formula  symmetry  functional  remark  mixing energy relative to Cu₂CdPbTe₄ and Cu₂ZnPbTe₄ in the I4̄2m structure [meV per atom]
Cu₄ZnCdPb₂Te₈  Amm2  r²SCAN  doubtful: it includes the strain energy of another functional's geometry  2.328